[DFT-LDA] Ga5P2As2Sb (Cm): average electron effective mass = 0.04 mₑ
[rev-vdW-DF2] 1T-SnSe2 (P-3m1), sheet, 1 layer: average electron effective mass = 0.33 mₑ